Simulation summary

| formula | space group | system | functional | theoretical largest gap near EF [eV] | theoretical gap between the highest occupied and lowest unoccupied levels [eV] |
|---|---|---|---|---|---|
| monoclinic In2GaSb3 | P2_1, no. 4 | neutral interstitial oxygen atom, simulation box of 24 atoms | r2SCANh | 0.646 | 0.646 |